DFT results

Crystal, Space group, Case, Theory, Remark, Result
monoclinic ZrO2, P21/c, "Sr on Zr's site next to interstitial H, charge -1, atom: O with 1 H at 0.98 Å, 2 Zr at 2.18 Å, 1 Sr at 2.45 Å and 1 O at 2.55 Å, 1.0 Å from the defect", r²SCAN, -, ground-state partial charge on oxygen from Bader analysis -1.38 e; change in O Bader charge relative to the perfect crystal -0.08 e
"aminated m-HfO2(001) (3.8 μ-NH2 nm⁻², 3.8 μ-OH nm⁻²)", -, "O atom (bonded to H and O; accepting an H bond from N, donating an H bond to O) of intact adsorbed H2O2, areal coverage of 0.95 per square nanometer", r2SCAN on r2SCAN+rVV10 geometries, "the surface is metastable, as it has a lower form; less sure, as electrons probably drifted into a level that the hole pulls down", Bader charge of O with the core hole (hole charge included) -0.46 e; extra electrons in the adsorbate's Bader volumes with the core hole relative to the ground state (overestimate of charge transfer) 0.49
hexagonal lanthana, -, "nearest-neighbor Zr_{La}–V_{O} pair, charge +1, on the O site with 6 La at 2.73 Å, atom: O with 1 Zr at 2.05 Å and 3 La at 2.43 to 2.47 Å, 2.1 Å from the defect", r²SCAN, -, ground-state partial charge on oxygen from Bader analysis -1.36 e; change in O Bader charge relative to the perfect crystal 0.00 e
alpha-aluminum oxide, No. 167, "nearest-neighbor Ca_{Al}–H_{i} pair, charge 0, atom: O with 3 Al at 1.79 to 1.91 Å and 1 Ca at 2.07 Å, 2.1 Å from the defect", r²SCAN, -, ground-state partial charge on oxygen from Bader analysis -1.62 e; change in O Bader charge relative to the perfect crystal 0.05 e
HfZrO4, Pc, "W on Hf's site next to a vacancy of O, polar orthorhombic phase, Hf and Zr in alternate (001) planes, charge -2, on the O site with 2 Zr at 2.04 to 2.16 Å and 1 Hf at 2.13 Å", r²SCAN, -, atoms-in-molecules (AIM) charge of one oxygen atom 3.1 Å from the defect's center -1.34 e; atoms-in-molecules (AIM) charge of one hafnium atom 3.2 Å from the defect's center 2.59 e; atoms-in-molecules (AIM) charge of one oxygen atom 3.2 Å from the defect's center -1.34 e; atoms-in-molecules (AIM) charge of one oxygen atom 3.4 Å from the defect's center -1.35 e; average Bader charge of 2 O atoms 3.5 Å from the defect center -1.35 e; atoms-in-molecules (AIM) charge of one oxygen atom 3.6 Å from the defect's center -1.35 e